Computed values

Sn2GeSiO8 [Cmm2] by RPBE → mean atomic volume 11.1 Å³ per atom
TaIrSi [Pnma], (010)-oriented surface, 5.7 Å film by DFT (PBEsol) → average nearest-neighbor distance ⟨dNN⟩ 2.433 Å, distance between the top and bottom atomic planes of the slab 4.111 Å, shortest nearest-neighbor distance 2.277 Å
IrPd [P4/mmm] by DFT (PBE) → crystallographic density Dx 16.76 g/cm3, average nearest-neighbor distance ⟨dNN⟩ 2.748 Å, average distance d_avg from Pd to the 12 nearest atoms 2.756 Å, average distance d_avg from Ir to the 12 nearest atoms 2.756 Å
Mn2ZnAl [P4/mmm] by PET-OMat-S (machine-learned potential) → bulk modulus B0 103 GPa
calcium diiodide [Pnnm], (001)-oriented surface, 11.4 Å film by HSE06@PBE → ionisation energy 6.63 eV
cubic rubidium calcium trifluoride by r2SCAN meta-GGA → a-axis length 4.450 Å [experiment: a = 4.455 Å (cubic perovskite)]
W2MoGe2Si4 [Imm2], (010) surface, 14.7 Å film by DFT (PBE) → average nearest-neighbor distance ⟨dNN⟩ 2.597 Å, distance between the top and bottom atomic planes of the slab 13.31 Å, shortest nearest-neighbor distance 2.525 Å
rutile-type zirconium(IV) oxide, (100)-oriented surface, 9.7 Å film by DFT (PBE) → E_vac − E_CBM 3.44 eV [experiment: ZrO2 (phase not stated): electron affinity 2.4 eV]